Simulation summary

[DFT-PBEsol] NiAl in Pm-3m, under negative hydrostatic pressure (remark: past the first instability in r2SCAN): hydrostatic tensile stress at a mean linear strain of 10% = 26.3 GPa, hydrostatic tensile stress at a mean linear strain of 12% = 27.6 GPa, hydrostatic tensile stress at a mean linear strain of 14% = 28.3 GPa, hydrostatic tensile stress at a mean linear strain of 16% = 28.4 GPa, hydrostatic tensile stress at a mean linear strain of 18% = 28.1 GPa, hydrostatic tensile stress at a mean linear strain of 20% = 27.4 GPa
[HSE06 on r2SCAN geometries] amorphous In-Ga oxide (In:Ga = 3:1), O atom (bonded to 3 In; 2.93 Å from the defect) at an O vacancy holding one H (charge +1; as H on metal; the missing O was bonded to 4 In; nearest metals In at 2.0 Å, In at 2.4 Å, In at 2.5 Å, In at 2.6 Å and In at 3.2 Å) (remark: such values missed their lab check; a learned potential made the glass): ¹⁷O QCC (C_Q) = 5.66 MHz
[DFT-r2SCAN] amorphous aluminum-tin-zinc oxide with a cation ratio of Al:Sn:Zn = 1:2:4 (remark: a learned potential made the glass; not checked against measurements): mean Al–O bond length = 1.814 angstrom, mean Sn–O bond length = 2.075 angstrom, mean Zn–O bond length = 2.026 angstrom, mean coordination number (CN) of Al = 4.38, mean coordination number (CN) of Sn = 5.72, mean coordination number (CN) of Zn = 4.33
[HSE06 on r2SCAN geometries] amorphous 4:1:1 indium-gallium-zinc oxide, In atom (neighbours O at 2.01, 2.06, 2.20, 2.22 and 2.36 Å; nearest metal In at 3.08 Å; 2.27 Å from the defect) at an O vacancy (charge +1; the missing O was bonded to 1 In, 1 Ga and 2 Zn; nearest metals Ga at 1.8 Å, In at 2.3 Å, Zn at 2.3 Å, Zn at 2.5 Å and Zn at 3.4 Å) (remark: not checked against measurements; a learned potential made the glass; it may ionize in a larger cell; this method's Ga and In couplings were 30 to 70% too small in two measured radicals; the isotropic part lacks core polarization; this form is never the stable one in HSE06): isotropic ¹¹⁵In HFCC = 230 MHz, ¹¹⁵In hyperfine coupling tensor principal component (smallest in magnitude) = 207 MHz, ¹¹⁵In hyperfine coupling tensor principal component (intermediate in magnitude) = 210 MHz, largest-magnitude principal value of the ¹¹⁵In hyperfine tensor = 274 MHz
[HSE06 ΔSCF on r2SCAN+rVV10 geometries] hydroxylated monoclinic HfO2(-111), with 2.3 terminal OH and 2.3 bridging OH per nm², surface O atom (bonded to 3 Hf, and to Si of the adsorbate; 1.3 Å below the adsorbate-free surface's top heavy atom) beside the adsorbed product of the step O-H* + SiPh(OMe)3 → O-SiPh(OMe)2* + MeOH, coverage 0.76 per nm² (remark: its lab check passed, but had no case like this; the product may have lower forms): binding energy E_b of the oxygen 1s level with respect to the vacuum level of the surface without adsorbates (calibrated to one measured line) = 535.57 eV, ΔBE(O 1s) vs. the substrate peak = 0.38 eV
[harmonic transition-state theory on rev-vdW-DF2] surface step CH3C(O)NCH* + O* → CH3C(O)NC* + OH* on the (111) face of rhodium (remark: this method missed its lab check on barriers): base-10 logarithm of the per-site forward rate constant in s⁻¹ at 200 °C and unit coverages = -1.1, base-10 logarithm of the per-site forward rate constant in s⁻¹ at 300 °C and unit coverages = 1.6, base-10 logarithm of the per-site forward rate constant in s⁻¹ at 400 °C and unit coverages = 3.4, 300 °C reverse rate constant per site at unit coverages, log10(k/s⁻¹) = -0.1
[rev-vdW-DF2] dissociation of adsorbed CH3CHI into adsorbed CH2CHI and H on Ru(0001) (remark: a reactant or product has no intact minimum; further bonds break past the saddle): C-H bond length in the transition state (breaking bond) = 1.43 angstrom, ν‡ (magnitude of the imaginary frequency, fixed slab) = 661 1/cm, net Bader charge of the adsorbate at the transition state = 0.03 e, zero-point vibrational energy correction to the forward reaction barrier = -0.02 eV
[PBE0-D3(BJ) on r2SCAN+rVV10 geometries] a-C:H (36 at.% H, C96H54), reaction C=C + HF → C(F)-CH of one molecule with one C=C bond, at one 1.35 Å bond picked as typical, with the attacked C bonded to 3 C, and the double bond's other C to 1 H and 2 C at angles of 120° and 124° to the bond (remark: the same calculation in r2SCAN+rVV10 missed its lab check on reaction energies; the glass is a bond-switching model): product-state energy with the free molecule plus empty glass as the zero of energy (negative = more stable) = 0.01 eV
[transition-state theory on optB88-vdW//r2SCAN+rVV10] amorphous SiO2 with 4.1 Si-CH3 per nm², reaction SiMe3(NMe2) → SiMe3* + NMe2* (opening one of the surface's Si-O bonds; SiMe3(NMe2) = (dimethylamino)trimethylsilane), 1.45 nm² cell, gas at 10 Pa (remark: r2SCAN+rVV10 missed its lab check on sticking probabilities; a higher saddle may lie on the way; an unconfirmed saddle; may include the release of crowding strain; one patch of a glass that a learned potential made; the slab may have a lower form; with estimated vibrations): Arrhenius activation energy E_a with the adsorbed state as initial state, T = 250 °C = 1.61 eV, log10 of the rate constant from the adsorbed state in s⁻¹ at 250 °C = -4.5, decadic logarithm of the reverse reaction rate constant, k in s⁻¹, at 250 °C = 12.0, log10(forward TOF / s⁻¹) at 250 °C, without the back reaction = -10.3
[transition-state theory with Eckart tunneling on ωB97M-V//ωB97X-D3(BJ)] gas-phase conversion of WBr5 to W(SiH3)Br4 via silylation by Si2H6 with release of SiH3Br (remark: not checked against measurements; strong spin-orbit coupling is left out): base-10 logarithm of the high-pressure-limit probability of reaction per collision at 100 °C = -22.0, base-10 logarithm of the high-pressure-limit probability of reaction per collision at 200 °C = -18.7, base-10 logarithm of the high-pressure-limit probability of reaction per collision at 300 °C = -16.6, base-10 logarithm of the high-pressure-limit probability of reaction per collision at 400 °C = -15.0
[B2GP-PLYP-D3(BJ)//ωB97X-D3(BJ)] gas-phase dissociative electron attachment e⁻ + SiPhCl2 → SiCl2 + Ph⁻ (remark: not checked against measurements): thermochemical threshold at 0 K = 1.52 eV
[harmonic transition-state theory on optB88-vdW//rev-vdW-DF2] reaction Al(N(CH3)2)(CH3)* → Al(N(CH3)2)* + CH3* on Mo(110) (remark: the same calculation in rev-vdW-DF2 missed its lab check on barriers): 200 °C forward rate constant, log10(k/s⁻¹) = 5.1, 300 °C forward rate constant, log10(k/s⁻¹) = 6.1, 400 °C forward rate constant, log10(k/s⁻¹) = 6.8, 300 °C reverse rate constant per site at unit coverages, log10(k/s⁻¹) = 6.4
[DFT-r2SCAN] chlorine-on-oxygen substitutional defect in InGaZnO4 (amorphous, 270 K/ps cooling), site average, E_F at the conduction-band edge, referenced to ½Cl2 and ½O2 (remark: a learned potential made the glass; not checked against measurements; some of its traps are shallow in r2SCAN, and may ionise in a larger cell): E_f (q = -1) = 3.04 eV
[PBE0-D3(BJ)//ωB97X-D3(BJ)] gas-phase ion-pair formation e⁻ + YCl3(NCMe) → YCl3⁻ + MeCN⁺ + e⁻, NCMe: acetonitrile (remark: not checked against measurements): thermochemical threshold at 0 K = 11.58 eV
[ωB97M-V//ωB97X-D3(BJ)] the gas-phase dissociative ionization e⁻ + WOCl4(C2H4) → WCl4(C2H4) + O⁺ + 2 e⁻ (remark: not checked against measurements; a ground state's spin is unsure): thermochemical threshold at 0 K = 19.48 eV
[DFT-HSE06] Ru5Si3 in Pbam, r2SCAN cell and atomic positions, with b > a > c: ρ₀λ product along a (constant mean free path approximation) = 22.6 ×10⁻¹⁶ Ω m², resistivity–mean free path product for transport along b, constant-λ approximation = 32.6 ×10⁻¹⁶ Ω m², ρλ along the c axis at constant λ = 10.9 ×10⁻¹⁶ Ω m², ρ_0λ from the directionally averaged conductivity in the constant-mean-free-path approximation = 18.0 ×10⁻¹⁶ Ω m²